{"compound": "ScRhF6", "space_group": "R-3, No. 148", "method": "DFT-r2SCAN", "net magnetic moment [μB per atom]": 0.00}
{"compound": "YbLuGa4", "space_group": "Pmmn", "method": "DFT-r2SCAN", "net magnetic moment [μB per atom]": 0.00}
{"compound": "Na4ZnO3", "space_group": "P-1, No. 2", "method": "DFT-r2SCAN", "net magnetic moment [μB per atom]": 0.00}
{"compound": "BaCa2F6", "space_group": "Immm, No. 71", "method": "DFT-r2SCAN", "net magnetic moment [μB per atom]": 0.00}
{"compound": "OsSbP", "space_group": "P21/c, No. 14", "method": "DFT-r2SCAN", "net magnetic moment [μB per atom]": 0.00}
{"compound": "FeHfTa4O13", "space_group": "Cm, No. 8", "method": "DFT-PBE", "net magnetic moment [μB per atom]": 0.21}
{"compound": "LuPt3B", "space_group": "Pm-3m", "method": "DFT-PBE", "net magnetic moment [μB per atom]": 0.00}
{"compound": "CaRe2O8", "space_group": "I-4", "method": "DFT-r2SCAN", "net magnetic moment [μB per atom]": 0.00}
{"compound": "K3LuBr6", "space_group": "C2/c, No. 15", "method": "r²SCAN+rVV10", "net magnetic moment [μB per atom]": 0.00}
{"compound": "NaLiF2", "space_group": "P-3m1, No. 164", "method": "DFT-r2SCAN", "net magnetic moment [μB per atom]": 0.00}
{"compound": "Pt6Be2Al7", "space_group": "R-3, No. 148", "method": "DFT-r2SCAN", "net magnetic moment [μB per atom]": 0.00}
{"compound": "Mg3Zr5Ni2Cd2", "space_group": "F-43m, No. 216", "method": "DFT-r2SCAN", "net magnetic moment [μB per atom]": 0.00}